Computed values

crystal & symmetry & lab value & functional & result \\
\hline
Sr2HfVO6 & C2/m & - & r²SCAN+U shifted to the HSE06 gap & refractive index at 589 nm (nearly perpendicular to the ab plane) 2.13; refractive index at 589 nm (along b) 2.16; refractive index at 589 nm (at 6° from a) 2.25 \\
BaZnSe2 & No. 26 & - & r²SCAN+rVV10 shifted to the HSE06 gap & refractive index at 589 nm (along a) 2.77; refractive index at 589 nm (along b) 2.80; refractive index at 589 nm (along c) 2.72 \\
PbGaNpO5 & C2/c & - & r²SCAN shifted to the HSE06 gap & refractive index at 589 nm (along b) 2.07; refractive index at 589 nm (at 9° from c) 2.11; refractive index at 589 nm (nearly perpendicular to the bc plane) 2.15 \\
KNa2AgCl4 & No. 63 & - & r²SCAN+rVV10 shifted to the HSE06 gap & refractive index at 589 nm (along a) 1.68; refractive index at 589 nm (along b) 1.69; refractive index at 589 nm (along c) 1.67 \\
Na3HgAs & No. 11 & - & r²SCAN+rVV10 shifted to the HSE06 gap & refractive index at 589 nm (nearly perpendicular to the bc plane) 3.78; refractive index at 589 nm (along b) 3.91; refractive index at 589 nm (at 3° from c) 3.73 \\
KHgCl3 & No. 12 & - & r²SCAN+rVV10 shifted to the HSE06 gap & refractive index at 589 nm (at 30° from c) 1.75; refractive index at 589 nm (along b) 1.82; refractive index at 589 nm (at 28° from a) 1.92 \\
Rb2Ca2NpO6 & No. 12 & - & r²SCAN shifted to the HSE06 gap & refractive index at 589 nm (perpendicular to the ab plane) 1.74; refractive index at 589 nm (along a) 1.82; refractive index at 589 nm (along b) 1.83 \\
KBa4Ti5O14F & No. 123 & - & r²SCAN shifted to the HSE06 gap & refractive index at 589 nm (across c) 2.41; refractive index at 589 nm (along c) 2.27 \\
FrLiMnSe2 & No. 119 & - & r²SCAN+rVV10 shifted to the HSE06 gap & refractive index at 589 nm (across c) 2.32; refractive index at 589 nm (along c) 2.19 \\
LiCoMnO4 & No. 74 & - & r²SCAN+U shifted to the HSE06 gap & refractive index at 589 nm (along a) 2.38; refractive index at 589 nm (along b) 2.45; refractive index at 589 nm (along c) 2.45 \\
BaCd2As2S6 & No. 64 & - & r²SCAN+rVV10 shifted to the HSE06 gap & refractive index at 589 nm (along a) 2.74; refractive index at 589 nm (along b) 2.61; refractive index at 589 nm (along c) 2.59 \\
CsC2O2 & No. 12 & - & r²SCAN shifted to the HSE06 gap & refractive index at 589 nm (at 43° from c) 1.49; refractive index at 589 nm (at 41° from a) 1.88; refractive index at 589 nm (along b) 1.88 \\
InP3O9 & No. 9 & - & r²SCAN shifted to the HSE06 gap & refractive index at 589 nm (along b) 1.59; refractive index at 589 nm (at 56° from c) 1.59; refractive index at 589 nm (at 18° from a) 1.60 \\
Cr(BF4)F & No. 15 & - & r²SCAN+U shifted to the HSE06 gap & refractive index at 589 nm (perpendicular to the bc plane) 1.36; refractive index at 589 nm (along b) 1.36; refractive index at 589 nm (along c) 1.40 \\
Cs2Cd2SeS2 & C2/m & - & r²SCAN+rVV10 shifted to the HSE06 gap & refractive index at 589 nm (at 27° from c) 2.21; refractive index at 589 nm (along b) 2.31; refractive index at 589 nm (at 10° from a) 2.42 \\
ordered GeSe0.5S0.5 & No. 11 & - & r²SCAN+rVV10 shifted to the HSE06 gap & refractive index at 589 nm (along b) 4.13; refractive index at 589 nm (at 26° from c) 4.16; refractive index at 589 nm (at 27° from a) 4.50 \\
BiScSe3 & No. 160 & - & r²SCAN shifted to the HSE06 gap + spin-orbit coupling & refractive index at 589 nm (across c) 4.07; refractive index at 589 nm (along c) 4.11 \\
BaZnCr2O8 & No. 148 & - & r²SCAN shifted to the HSE06 gap & refractive index at 589 nm (across c) 2.25; refractive index at 589 nm (along c) 2.18 \\
Tl2Np3SnS8 & No. 160 & - & r²SCAN+rVV10 shifted to the HSE06 gap & refractive index at 589 nm (across c) 2.98; refractive index at 589 nm (along c) 2.82 \\
Mn2Sn3O8 & C2/m & - & r²SCAN+U shifted to the HSE06 gap & refractive index at 589 nm (nearly perpendicular to the bc plane) 1.91; refractive index at 589 nm (at 9° from c) 1.96; refractive index at 589 nm (along b) 1.97 \\
Na3Y2ScTe6 & No. 12 & - & r²SCAN shifted to the HSE06 gap + spin-orbit coupling & refractive index at 589 nm (perpendicular to the ab plane) 2.81; refractive index at 589 nm (along b) 3.31; refractive index at 589 nm (along a) 3.31 \\
orthorhombic HoCrO3 & - & - & r²SCAN+U shifted to the HSE06 gap & refractive index at 589 nm (along a) 2.15; refractive index at 589 nm (along b) 2.11; refractive index at 589 nm (along c) 2.14 \\
Pb2SbI & No. 166 & - & r²SCAN+rVV10 shifted to the HSE06 gap & refractive index at 589 nm (across c) 5.54; refractive index at 589 nm (along c) 5.17 \\
RbTiP2O7 & No. 14 & - & r²SCAN+U shifted to the HSE06 gap & refractive index at 589 nm (at 11° from a) 1.63; refractive index at 589 nm (along b) 1.65; refractive index at 589 nm (at 26° from c) 1.68 \\
CaSnIrO6 & No. 163 & - & r²SCAN shifted to the HSE06 gap & refractive index at 589 nm (across c) 3.48; refractive index at 589 nm (along c) 2.71 \\
YIrH6 & No. 166 & - & r²SCAN shifted to the HSE06 gap & refractive index at 589 nm (across c) 2.61; refractive index at 589 nm (along c) 2.69 \\
K2Fe(TeO4)2·2H2O & No. 2 & - & r²SCAN+U shifted to the HSE06 gap & refractive index at 589 nm (at 20° from c) 1.75; refractive index at 589 nm (at 40° from b) 1.80; refractive index at 589 nm (at 36° from a) 1.90 \\
MnIn(BF4)2 & No. 164 & - & r²SCAN+U shifted to the HSE06 gap & refractive index at 589 nm (across c) 1.53; refractive index at 589 nm (along c) 0.99 \\
InTe & No. 194 & - & r²SCAN+rVV10 shifted to the HSE06 gap & refractive index at 589 nm (across c) 3.42; refractive index at 589 nm (along c) 3.51 \\
Gd3YAl4O12 & Pm & - & r²SCAN shifted to the HSE06 gap & refractive index at 589 nm (along b) 1.91; refractive index at 589 nm (along c) 1.92; refractive index at 589 nm (along a) 1.93 \\
C16H17ClO6 & No. 5 & - & r²SCAN+rVV10 shifted to the HSE06 gap & refractive index at 589 nm (along c) 1.65; refractive index at 589 nm (along b) 1.71; refractive index at 589 nm (perpendicular to the bc plane) 1.81 \\
BCT-ZnO & - & ZnO (wurtzite, P63mc): refractive index = 1.94 (at 1550 nm, along c, telecom C-band); ZnO (zincite, P63mc): refractive index = 2.008 (at 589 nm, in the basal plane) & r²SCAN shifted to the HSE06 gap & refractive index at 589 nm (across c) 1.98; refractive index at 589 nm (along c) 2.04 \\